TaN(001)/a-Al2O3/TaN(001) (+4.8 O/nm²), O atom (bonded to 1 Al at 1.75 Å and 1 Ta at 1.86 Å with an angle of 132°; 3.4 Å from the defect's centre; 2.0 Å into the amorphous Al2O3 from the electrode's outer plane) at an O vacancy (2.0 Å into the amorphous Al2O3 from the electrode's outer plane) in a stack by PBEsol ΔSCF on r²SCAN geometries (remark: atoms' shifts narrowly missed their lab check; one small model of the interface; the stack has a lower, rebuilt form; a lower structure may be missing; the shift's zero is unsure by a few tenths of an eV) → core-level O 1s binding-energy shift (relative to the mean line 3 to 5.5 Å from the metal in the amorphous Al2O3 without the defect) -1.12 eV, initial-state part of the O 1s shift (relative to the mean line 3 to 5.5 Å from the metal in the amorphous Al2O3 without the defect) 0.27 eV, final-state (screening) part of the O 1s shift (relative to the mean line 3 to 5.5 Å from the metal in the amorphous Al2O3 without the defect) -1.39 eV
amorphous Y2O3/amorphous SiO2 heterostructure, O atom (bonded to 1 Si at 1.59 Å and 1 Y at 2.17 Å with an angle of 139°; 0.5 Å into the amorphous SiO2 from the interface) in a stack by PBEsol ΔSCF on HSE06 geometries (remark: atoms' shifts narrowly missed their lab check; one small model of the interface; includes this model's interface dipole) → core-level O 1s binding-energy shift (relative to the mean line inside the amorphous Y2O3) 0.93 eV, initial-state part of the O 1s shift (relative to the mean line inside the amorphous Y2O3) 0.06 eV, final-state (screening) part of the O 1s shift (relative to the mean line inside the amorphous Y2O3) 0.87 eV